DFT results

hexagonal PaCo₃B₂ (P6/mmm, #191) / r2SCAN / cell volume per atom: 10.8 Å^3/atom